DFT results

With r2SCAN, we obtain for Li₃MgHf₁₂N₁₆ (Immm, #71) a shear modulus of 180 GPa and a Young's modulus of 433 GPa.